First-principles data

formula & space group & functional & N(E) within ~0.4 eV of E$_{F}$ [states/eV per atom] \\
\hline
TiMo2Al8 & Cm & TM & 0.441 \\